First-principles data

SnGeSiN₄ (space group Pm), biaxially strained by +4.5% in the (100) plane / PBE0@PBE / calculated band gap 2.93 eV
NbMn₂ Laves phase / TPSS / calculated band gap 0.00 eV